Computed values

| formula | space group | system | functional | remark | result |
|---|---|---|---|---|---|
| CoAl4 | I4/mmm | neutral Al-on-Co antisite, 25-atom cell | AM05 | - | electronic density of states near the Fermi level (within about 0.4 eV) 0.391 states/eV per atom |
| PtSTe | C2/m | neutral O interstitial, 36-atom cell | r2SCAN+D3(BJ) | - | largest displacement of a host atom 0.279 Å |
| Cu2HgSnTe4 | I-42m | Fe substituting for Cu, 1 in 8 | DFT-PBEsol | doubtful: the moment doesn't fit the electron count, so bands are partly filled on this k-mesh | total magnetization of the cell 3.222 μ_B; maximum atom-resolved spin moment 2.776 μ_B |
| Mg2ZnN2(100) surface | C2/m | thickness t = 18.5 Å | hybrid DFT (HSE06) | - | E_vac − E_CBM 3.3 eV |
| HfZr6C2N5 | Imm2 | N-site B (B_N) (site 4 of 5), 1/10 substitution | hybrid DFT (HSE06) | - | substitutional energy 2.4 eV |
| RuAl6Si2(10-10) surface | P-62m | thickness t = 11.7 Å | hybrid DFT (HSE06) | doubtful: it includes the strain energy of another functional's geometry | surface energy 0.8 J m-2 |
| BaRh2P2 | I4/mmm | Rh-site Fe (Fe_Rh), 1/10 substitution | hybrid DFT (HSE06) | - | electronic density of states near the Fermi level (within about 0.4 eV) 0.398 states/eV per atom |
| ferrous niobate(001) surface | C2/m | thickness t = 17.9 Å | DFT (r2SCAN) | - | maximum atom-resolved spin moment 3.466 μ_B |
| Y4LuP5 | I4/m | - | DFT-PBEsol | - | electronic density of states near the Fermi level (within about 0.4 eV) 0.130 states/eV per atom |
| yttrium pentaphosphide(001) surface | P21/m | thickness t = 5.2 Å | r2SCAN+rVV10 | - | work function Φ 4.8 eV |
| Zr5TiN6 | P-3m1 | - | r2SCAN+rVV10 | - | electronic density of states near the Fermi level (within about 0.4 eV) 0.337 states/eV per atom |
| KYO2(11-20) surface | P63/mmc | thickness t = 8.6 Å | TM | - | ionization potential 3.0 eV |